## Mg2ZnCdTe4 [I-4]
SCAN+rVV10 results
E_f: -0.7 eV/atom

## CaAl2La [No. 225]
BLYP results
E_f: -0.4 eV/atom

## Ta6AgAu3 [No. 38]
PET-OMat-S (machine-learned potential) results
E_f: -0.1 eV/atom

## In2Ga4P3Sb3 [No. 156]
PBEsol results
E_f: -0.1 eV/atom

## ScGaAl2N4 [No. 10]
HSE06 results
E_f: -1.2 eV/atom

## Cu2GeS2Se [No. 44]
r2SCAN results
E_f: -0.4 eV/atom

## Ti3Te [No. 221]
MACE-MPA-0 (machine-learned potential) results
E_f: -0.3 eV/atom

## Sr2Au3Ge [No. 166]
MACE-MPA-0 (machine-learned potential) results
E_f: -0.5 eV/atom

## NaNO2 [C2]
GAM results
E_f: -0.8 eV/atom
lab value: NaNO2 (rhombic, Imm2): formation enthalpy -359 kJ/mol (298 K)

## Ca4TeSF4 [C2/m]
SevenNet-0 (machine-learned potential) results
E_f: -3.0 eV/atom

## Sn2NiF6 [No. 147]
rVV10 results
E_f: -2.2 eV/atom

## MnReAl10 [Imm2]
r2SCAN results
E_f: -0.2 eV/atom

## Ti3Ta2NbCu3Ru3 [No. 35]
r²SCAN+rVV10 results
E_f: -0.3 eV/atom

## Ti4NiAl [No. 97]
HSE06 results
E_f: -0.1 eV/atom

## BaWN3 [No. 12]
PBEsol results
E_f: -0.7 eV/atom

## HfZr2Zn3Al6 [No. 12]
PET-MAD-S 1.6 (machine-learned potential) results
E_f: -0.5 eV/atom

## Zn2Hg2Se2STe [No. 6]
r²SCAN+D4 results
remark: doubtful: it includes the strain energy of another functional's geometry
E_f: -0.5 eV/atom

## famatinite-type In3GaAs4
r2SCAN results
E_f: -0.4 eV/atom

## WZr3Se4Te4 [No. 156]
r²SCAN+rVV10 results
E_f: -0.8 eV/atom

## Ba2SrBi2 [No. 164]
PET-OMat-S+D3(BJ) (machine-learned potential) results
E_f: -0.8 eV/atom

## Ag2CdTiS2Se2 [No. 42]
HSE06 results
E_f: -0.7 eV/atom

## HgBe4STe4 [No. 160]
LDA results
remark: doubtful: it includes the strain energy of another functional's geometry
E_f: -0.3 eV/atom

## Sr4SeTe3 [No. 65]
r²SCAN+rVV10 results
E_f: -2.1 eV/atom

## TaZnGaGe [No. 119]
HSE06 results
E_f: -0.1 eV/atom